DFT results

Cu2O7Sr3 (space group I4/mmm); r²SCAN; formation energy: -1.81 eV/atom
Ag6O4Sr (space group Pnna); r²SCAN; formation energy: -0.71 eV/atom
Ba2F9Mg2Rb (space group R3m); r²SCAN; formation energy: -3.87 eV/atom
Al6CrTi (space group P4/mmm); r²SCAN; formation energy: -0.31 eV/atom
Mn2Ni9As (space group P4/mmm); r²SCAN; formation energy: -0.18 eV/atom
PuSbO4(OH)2 (space group P-1); r²SCAN; formation energy: -1.85 eV/atom
NbO9P3 (space group Cc); r²SCAN; formation energy: -2.31 eV/atom
ZrNiH3 (space group Cmcm); r²SCAN; formation energy: -0.48 eV/atom
SrY2TiN4 (space group Cmcm); r²SCAN; formation energy: -1.70 eV/atom
Ag2Pd5Y (space group I4/mmm); r²SCAN; formation energy: -0.47 eV/atom
double perovskite Ba2EuNbO6 (space group Fm-3m); r²SCAN; formation energy: -3.18 eV/atom
ZrMnGa (space group Imma); r²SCAN; formation energy: -0.45 eV/atom